DFT results

a ferroelectric o-phase (Pca21) Hf0.5Zr0.5O2 (001) layer between two grounded Mo (110) contacts (8 cation planes thick, ordered alloy, bcc Mo strained to the film, abrupt single-domain model, polarization referenced to cubic fluorite, at the top interface all outermost cations replaced by V and 1/2 O added per outermost cation, P pointing away from the top interface) was studied in LDA on r2SCAN+rVV10 geometries (remark: not checked against measurements; sensitive to spin), where its normal component of the electric field within the film (negative if directed against the polarisation) equals -4.1 MV/cm.

Within r2SCAN+rVV10, a shorted capacitor of wurtzite Al0.86Sc0.14N (0001) between Co(0001) electrodes (8 cation planes thick, ordered alloy with zigzag chains of the rarer cation, hcp Co strained to fit the film, abrupt single-domain model) (remark: not checked against measurements; an electrode reconstructed) is found to have a normal component of the electric field within the film (negative if directed against the polarisation) of 1.1 MV/cm.

Within LDA on r2SCAN+rVV10 geometries, a ferroelectric o-phase (Pca21) ZrO2 (001) layer between two grounded W (110) contacts (8 cation planes, bcc W electrodes strained to the film, abrupt interfaces, single domain, P relative to cubic fluorite, top interface with 1/2 O removed and 1/2 N added per outermost cation, P pointing toward the top interface) (remark: not checked against measurements) is found to have a normal component of the electric field within the film (negative if directed against the polarisation) of -1.0 MV/cm.

a ferroelectric o-phase (Pca21) Hf0.5Zr0.5O2 (001) layer between two grounded W (110) contacts (8 cation monolayers of ordered alloy strained -1% biaxially, misfit taken up by straining the bcc W, atomically abrupt interfaces, no domain walls, polarization referred to the cubic fluorite structure) was studied in PBEsol on r2SCAN+rVV10 geometries (remark: not checked against measurements), where its normal component of the electric field within the film (negative if directed against the polarisation) equals 2.1 MV/cm.